| Crystal | Space group | Case | Theory | Calculated bandgap [eV] |
|---|---|---|---|---|
| ordered Sn0.5Ge0.5Se2 | C2/m, no. 12 | -1.5% (100) biaxial strain | HSE06+D3(BJ) | 0.70 |